DFT results

[rev-vdW-DF2] Bi3Se4 (R-3m), uniaxial strain ∥ [0001]: -1%: mean density of states in a window of roughly ±0.2 eV centred on EF = 0.414 states/eV per atom, strain energy per atom = 0.176 meV/atom, uniaxial stress (+ tensile, − compressive) = -0.219 GPa
[PBEsol+U] MgMnF6 (Fm-3m), parallel spins: magnetic moment = 0.38 μB per atom
[PBEsol+DMFT] BaCaRuBO6 (F-43m) (remark: not the ground state): largest screened d-shell local moment in the paramagnetic phase = 2.205 Bohr magnetons, largest instantaneous d-shell magnetic moment = 2.560 Bohr magnetons
[r²SCAN+SOC] IrAuF6 (R-3): maximum atom-resolved spin moment = 0.578 Bohr magnetons, maximum on-site orbital magnetic moment (absolute value) = 0.201 Bohr magnetons
[PBEsol+SOC] Ti2Co3Ni2Al3 (P4mm): mean density of states in a window of roughly ±0.2 eV centred on EF = 0.796 states/eV per atom, maximum atom-resolved spin moment = 0.003 Bohr magnetons
[AM05] NbCu2 (Cmcm), fixed VCu2 cell: mean density of states in a window of roughly ±0.4 eV centred on EF = 0.652 states/eV per atom
[HSE06] In6P3AsSb2 (P3m1), uniaxial strain ∥ [0001]: +1%: calculated VBM–CBM gap = 0.00 eV
[SevenNet-0 (machine-learned potential)] ZrTiNi2Ge2 (Pmn21): lowest Γ-point phonon frequency excluding acoustic modes (imaginary reported as negative) = 79.12 cm^-1
[r2SCAN] NaLiBa2Nb4O12 (I4/mmm), at a pressure of 9 GPa: mean density of states in a window of roughly ±0.4 eV centred on EF = 0.173 states/eV per atom
[HISS] PdPtSi2 (Pmc21): lowest Γ-point phonon frequency excluding acoustic modes (imaginary reported as negative) = 52.26 cm^-1
[PBEsol+DMFT] Hf2ZrMo3N6 (P-62m): largest screened d-shell local moment in the paramagnetic phase = 0.052 Bohr magnetons, largest instantaneous d-shell magnetic moment = 1.669 Bohr magnetons, QP mass enhancement = 1.056
[revTPSS] K2GeI6 (I4/m): V/N = 38.5 Å³ per atom